hexagonal WAl<sub>5</sub> [P6<sub>3</sub>22, no. 182] was studied in RPBE, where its mean atomic volume equals 16 Å³ per atom. trigonal Na<sub>3</sub>ClI<sub>2</sub> [P-3m1, no. 164] was studied in SevenNet-0 (machine-learned potential), where its Hill-averaged shear modulus G<sub>H</sub> equals 8.75 GPa, its Hill Young's modulus E<sub>H</sub> equals 22.43 GPa, its stiffness matrix element C11 equals 28.60 GPa, its stiffness matrix element C12 equals 11.46 GPa, its stiffness matrix element C13 equals 11.96 GPa and its stiffness matrix element C33 equals 26.04 GPa. Within HSE06 hybrid DFT, CuAlC2O6 [R-3] is found to have a calculated E<sub>gap</sub> of 3.4 eV. Within PET-OMat-S (machine-learned potential), hexagonal ordered WS<sub>0.5</sub>Se<sub>1.5</sub> [P-6m2, no. 187] (remark: doubtful: it includes the strain energy of another functional's geometry) is found to have a formation enthalpy of -0.6 eV atom⁻¹.